We ran DFT (PBE) on the (11-20) surface of CoCu in P-6m2 (7.5 Å film) and found that its surface energy is 1.94 J/m². When a (112̄0)-oriented surface of δ′-niobium(III) nitride in P6₃/mmc, No. 194 (7.5 Å thick film) is calculated with PET-MAD-S 1.6 (machine-learned potential), the surface energy is 2.67 J/m². When a (112̄0)-oriented surface of Hf₃Zr in P6̄m2, No. 187 (8.0 Å thick film) is calculated with DFT (PBE), the surface energy is 1.80 J/m². When a (112̄0)-oriented surface of PbSnSTe in R3m, No. 160 (4.3 Å thick film) is calculated with DFT (PBE) (remark: doubtful: it includes the strain energy of another functional's geometry), the surface energy is 0.13 J/m². When a (0 0 1)-oriented surface of CaBi₂ in Cmcm, No. 63 (4.5 Å thick film) is calculated with DFT (PBEsol), the surface energy is 0.57 J/m². When a (112̄0)-oriented surface of CuPt-ordered InGaAs₂ (10.6 Å thick film) is calculated with DFT-LDA, the surface energy is 0.66 J/m². We ran PET-OMat-S+D3(BJ) (machine-learned potential) on a (1 1 0)-oriented surface of chalcopyrite silver indium disulfide (4.1 Å thick film) and found that its surface energy is 0.49 J/m². When a (112̄0)-oriented surface of AgInAsI in R3m, No. 160 (6.5 Å thick film) is calculated with PET-OMat-S+D3(BJ) (machine-learned potential), the surface energy is 0.43 J/m². When a (0 1 0)-oriented surface of TaNbAsP in Imm2, No. 44 (5.1 Å thick film) is calculated with PET-OMat-S (machine-learned potential), the surface energy is 2.38 J/m². We ran r2SCAN meta-GGA on a (1 0 0)-oriented surface of TaNbN in P4/nmm, No. 129 (4.7 Å thick film) and found that its surface energy is 2.65 J/m². We ran DFT-LDA on a (1 0 0)-oriented surface of Ti₂SiGe₃ in C2, No. 5 (8.7 Å thick film) and found that its surface energy is 1.75 J/m². We ran DFT (PBEsol) on the (110) surface of Fe2NiSi in F-43m (3.9 Å film) and found that its surface energy is 2.21 J/m². When a (1 0 0)-oriented surface of TiIrSi₂ in Pmn2₁, No. 31 (5.9 Å thick film) is calculated with r2SCAN meta-GGA (remark: doubtful: it includes the strain energy of another functional's geometry), the surface energy is 1.50 J/m². When a (101̄0)-oriented surface of wurtzite indium mononitride (9.2 Å thick film) is calculated with DFT (PBEsol), the surface energy is 1.34 J/m². When a (0 1 0)-oriented surface of zirconium disulphide in P2₁/c, No. 14 (9.5 Å thick film) is calculated with DFT (PBEsol), the surface energy is 1.07 J/m². We ran r2SCAN+SOC on a (0 1 0)-oriented surface of ZrNb₂ in Fmmm, No. 69 (14.8 Å thick film) (remark: doubtful: it includes the strain energy of another functional's geometry) and found that its surface energy is 1.85 J/m². When the (001) surface of PdNiSi2 in P21/m (17.5 Å film) is calculated with DFT (PBEsol), the surface energy is 1.93 J/m². We ran r2SCAN meta-GGA on a (1 1 0)-oriented surface of stishovite (silicon(IV) oxide) (11.9 Å thick film) and found that its surface energy is 1.41 J/m². As measured, SiO2 (phase not stated) has a mean surface energy of 0.287 J/m² (surface free energy in vacuo). When the (11-20) surface of CoNiSi2As2 in R3m (6.1 Å film) is calculated with DFT (PBE), the surface energy is 0.71 J/m². We ran DFT (PBEsol) on the (100) surface of Ga2Al3P2As3 in Imm2 (7.9 Å film) and found that its surface energy is 0.81 J/m². When a (1 1 0)-oriented surface of TiAuAg₂ in P4/mmm, No. 123 (9.5 Å thick film) is calculated with SevenNet-0 (machine-learned potential), the surface energy is 0.63 J/m². When a (112̄0)-oriented surface of ScGaO₃ in R3̄, No. 148 (5.2 Å thick film) is calculated with SevenNet-l3i5 (machine-learned potential), the surface energy is 1.20 J/m². We ran MACE-MPA-0 (machine-learned potential) on a (0 0 1)-oriented surface of Sr₂CuO₄ in I4/mmm, No. 139 (18.1 Å thick film) and found that its surface energy is 0.50 J/m². When a (1 1 1)-oriented surface of bcc wolfram (3.6 Å thick film) is calculated with PET-MAD-S 1.6 (machine-learned potential), the surface energy is 3.81 J/m². As measured, W (Im-3m) has a mean surface energy of 2.9 J/m² (crystal-vapour). When a (1 0 0)-oriented surface of In₂GaNAs₂ in Imm2, No. 44 (3.9 Å thick film) is calculated with DFT (PBE), the surface energy is 0.27 J/m². When a (112̄0)-oriented surface of CdZn₄S₄Se in R3m, No. 160 (7.8 Å thick film) is calculated with DFT (PBE) (remark: doubtful: it includes the strain energy of another functional's geometry), the surface energy is 0.32 J/m². We ran LAK on the (001) surface of orthorhombic Ag2SO4 in Fddd (6.1 Å film) (remark: doubtful: it includes the strain energy of another functional's geometry) and found that its surface energy is 0.55 J/m². When the (110) surface of antifluorite Na2Se in Fm-3m (19.3 Å film) is calculated with DFT (PBEsol) (remark: doubtful: it includes the strain energy of another functional's geometry), the surface energy is 0.37 J/m². We ran r2SCAN meta-GGA on a (0 1 0)-oriented surface of Al₆AsP₂Sb₃ in Cm, No. 8 (18.6 Å thick film) (remark: doubtful: it includes the strain energy of another functional's geometry) and found that its surface energy is 0.64 J/m². We ran PET-MAD-S 1.6 (machine-learned potential) on a (1 0 0)-oriented surface of PdSeS in Pca2₁, No. 29 (8.5 Å thick film) and found that its surface energy is 0.72 J/m². We ran DFT (PBE) on the (11-20) surface of TaNbC2 in P-6m2 (5.6 Å film) and found that its surface energy is 2.07 J/m². When a (1 0 0)-oriented surface of TiCd in P4/nmm, No. 129 (5.7 Å thick film) is calculated with r2SCAN meta-GGA (remark: doubtful: it includes the strain energy of another functional's geometry), the surface energy is 1.38 J/m².